Simulation summary

We ran N12 on orthorhombic ordered BaSe₀.₂₅Te₀.₇₅ [Cmmm] ((001) biaxial strain, ε = +1.6%) and found that its ε∞ (isotropic average) is 5.706 and its n_avg (long-wavelength limit, mean over directions) is 2.389.
When tetragonal Ga₃BP₄ [P4̄m2] ((001) plane strained biaxially by +2.25%, remaining dimensions unchanged) is calculated with HSE06 hybrid DFT, the mean nearest-neighbor separation is 2.279 Å, the shortest Ga nearest-neighbour distance is 2.352 Å and the d_max from Ga to its first coordination shell is 2.362 Å.
When trigonal Ni₂CuIn₃ [P3̄m1] is calculated with HSE06 hybrid DFT, the calculated band gap is 0.0 eV.
We ran vdW-DF-cx on orthorhombic HfWPt₄ [Pmmm] and found that its calculated band gap is 0.0 eV.
We ran PET-MAD-S 1.6 (machine-learned potential) on tetragonal SrGa₄ [I4/mmm] and found that its lowest ω_opt(Γ) (< 0 if imaginary) is 50.18 cm⁻¹.
We ran DFT (PBEsol) on orthorhombic Ti₅Ir [Cmmm] and found that its Debye temperature (elastic) is 354.6 K.
When rhombohedral ordered Mg₀.₂₅Zn₀.₇₅Se [R3m] is calculated with PET-MAD-S 1.6 (machine-learned potential) (remark: without LO-TO splitting), the highest-frequency Γ mode without LO–TO splitting is 326 cm⁻¹.
We ran r2SCAN+rVV10 on hexagonal ZrMoS₂Te₂ [P6̄m2] and found that its net magnetization is 0.0 μB per atom.
When Cd4SSe3 [Pm] (-1.6% biaxial strain in the (001) plane) is calculated with PET-OMat-S (machine-learned potential), the E_strained − E_unstrained is 3.087 meV atom⁻¹ and the avg. in-plane stress (+ = tension) is -1.081 GPa.
When tetragonal MnN (uniaxial strain ε = +3% along [110]) is calculated with PBEsol+DMFT, the maximum long-time d-shell magnetic moment in the paramagnetic phase is 3.736 μ_B and the max. d-shell μ_inst is 3.906 μ_B.
We ran r2SCAN meta-GGA on cubic ScRhNiGa [F4̄3m] and found that its average volume per atom is 14 Å³ per atom.
When tetragonal Fr₂BaCl₄ [I4/mmm] is calculated with PET-MAD-S 1.6 (machine-learned potential) (remark: without LO-TO splitting), the highest-frequency Γ mode without LO–TO splitting is 235 cm⁻¹.